DFT results

r²SCAN+rVV10 gives a freestanding HfO2 membrane with (101) faces and 8 cation layers, derived from the polar oIII polymorph (Pca2_1) (c as the polar axis, biaxial strain of -3%, OH⁻/H⁺ adsorbed on the positive/negative polar surfaces, 1 each per 34 Å²) (remark: not checked against measurements) an in-plane stress along the 4.86 Å cell edge in the bulk crystal at the same strain (tensile positive) of -14.29 GPa, a normal stress in the film plane at 90° to the 4.86 Å cell edge for bulk material under identical strain (compression negative) of -13.89 GPa, a magnitude of σ_xy in the identically strained bulk (x along the 4.86 Å cell edge, y in-plane) of 0.06 GPa, a surface stress along the 4.86 Å cell edge (tensile positive) of 1.85 N/m, an in-plane surface stress normal to the 4.86 Å lattice vector (positive = tensile) of 5.83 N/m and an absolute shear surface stress along the 4.86 Å lattice vector of 1.39 N/m.